DFT results

| Crystal | Symmetry | Method | Result |
|---|---|---|---|
| americium ruthenium oxide (Am5Ru2O12) | C2/m | DFT-r2SCAN | states at the Fermi level 0.52 per eV per atom |
| FePtP | P4/nmm | DFT-r2SCAN | formation energy -0.29 eV/atom |